First-principles data

HSE06+D3(BJ) run on 1T-HfS2 (#164) finished: computed band-gap energy = 1.84 eV [lab value: band gap 1.96 eV]
r2SCAN+D3(BJ)-ATM run on Bi2BaO4 (#12), +1.2% biaxial strain in the (100) plane finished: computed band-gap energy = 3.10 eV
HSE06 run on ordered MgLaAuSi1.5Ge0.5 (#5) finished: computed band-gap energy = 0.00 eV
B3PW91 run on RuLaBa2O6 (#2) (remark: not the ground state) finished: computed band-gap energy = 2.39 eV
HSE06 run on ordered Sc0.25Al0.75N (#38), at 8 GPa finished: computed band-gap energy = 4.11 eV
PBEsol+SOC run on Pt7Co (#225) finished: computed band-gap energy = 0.00 eV
DD-RSH-CAM run on ZnBeSeTe (#156) finished: computed band-gap energy = 2.61 eV
HISS run on KInC2O6 (R-3), +0.8% biaxial strain in the (0001) plane finished: computed band-gap energy = 6.59 eV
r²SCAN run on AgPt (#221) finished: computed band-gap energy = 0.00 eV
HSE06 run on Sn2PtCdO6 (#65) (remark: doubtful) finished: computed band-gap energy = 0.23 eV
PBE0 run on ordered Mg0.5Hg0.25Zn0.25Te (#25), +0.8% biaxial strain in the (100) plane finished: computed band-gap energy = 2.37 eV
r2SCAN+D3(BJ)-ATM run on AlScPAs (#160), -0.5% biaxial strain in the (11-20) plane finished: computed band-gap energy = 1.22 eV